Simulation summary

According to DFT (PBEsol), diffusion of the Si self-interstitial along the coincidence interface of B20 CoSi(001) with Ta-terminated WC-type TaN(0001) (coincidence-site match of 8:21 surface cells, θ = 0°, TaN strain -0.5%, -1.5%) (remark: the same calculation in r2SCAN missed its lab check; an idealized interface; not relaxed in its magnetic state; the defect's lowest form includes an antisite, and might come apart; the interface was relaxed in a higher electronic state) has a defect segregation energy with respect to bulk CoSi (negative = bound) of -4.44 eV.